Calculated properties

At the r²SCAN+rVV10 with HSE06 band edges level, Ba vacancy in Ba5SnTe6 in C2/m (site 2a at 0 0 0, in the growth that favours it most) (remark: further charges may be stable) shows a defect formation energy with E_F halfway between the VBM and CBM of 0.54 eV.

At the r²SCAN level, the (131) facet of Ti4Ta2C5 in C2/m (terminated by Ti4Ta2C5 over Ti4Ta2C5) shows an average surface stress (f_xx + f_yy)/2 (positive in tension) of 3.7 N/m.

At the r²SCAN level, the (001) surface of CuBS2 in P21 (ending in CuS over B, from the bulk band edges) shows an EA of 4.13 eV.

At the r²SCAN+rVV10 with HSE06 band edges level, a missing Mg atom (v_Mg) in Ca2MgAs2 in Cmc21 (remark: further charges may be stable) shows a double acceptor level (-/2-) above E_v of 0.55 eV and a double acceptor level (-/2-) below E_c of 1.35 eV.